DFT results

| Compound | System | Functional | Remark | Result |
|---|---|---|---|---|
| Si(001)-(2×1):H at an in-plane strain of +3.0% | reaction GeH4(g) + H* → GeH3* + H2(g) (exchange with a surface group; the two bonds swap partners) at a surface Si atom, 2.51 nm² cell | transition-state theory on RPBE//r²SCAN+rVV10 | not checked against measurements; a lower path may exist | log10 of the rate of crossing the barrier in s⁻¹ (from the gas at 1 Torr, per free site, 400 °C) -16.2; log10 of the rate of crossing the barrier in s⁻¹ (from the gas at 1 Torr, per free site, 600 °C) -11.5; log10 of the rate of crossing the barrier in s⁻¹ (from the gas at 1 Torr, per free site, 800 °C) -8.5; log10 of the rate of crossing the barrier in s⁻¹ (from the gas at 1 Torr, per free site, 1000 °C) -6.5 |
| amorphous SiO₂ bearing 2.1 trimethylsiloxy groups and 2.1 OH groups per nm² | etch step (*O)3Si(OH) + HF(g) → (*O)2SiF(OH) + *OH (HF breaking the Si-O back bond), at the Si that starts bonded to O at 1.60, O at 1.61, O at 1.62 and O at 1.65 Å, whose 1.60 Å bond breaks, 1.45 nm² cell | transition-state theory on RPBE//r²SCAN+rVV10 | r2SCAN+rVV10 missed its lab check on barriers; one patch of a glass that a learned potential made; one site of one small amorphous model | log10 of the rate of crossing the barrier in s⁻¹ (from the gas at 1 Torr, per free site, 25 °C) -21.8; log10 of the rate of crossing the barrier in s⁻¹ (from the gas at 1 Torr, per free site, 250 °C) -11.6; log10 of the rate of crossing the barrier in s⁻¹ (from the gas at 1 Torr, per free site, 600 °C) -6.1; log10 of the rate constant of crossing the barrier in s⁻¹ (from the adsorbed state, 25 °C) -13.7 |